Within PET-OMat-S (machine-learned potential), L21 TiNi2Ga is found to have a lowest Γ-point phonon frequency excluding acoustic modes (imaginary reported as negative) of 111.7 cm-1.
Within MACE-MPA-0 (machine-learned potential), MnFeIrSn (Pmmm) is found to have a heat of formation of 0.0 eV/atom.